With DFT (LDA), we obtain for Ta3PtS4Te4 [R3m] (remark: doubtful: it includes the strain energy of another functional's geometry) a ΔEf of -0.63 eV atom⁻¹.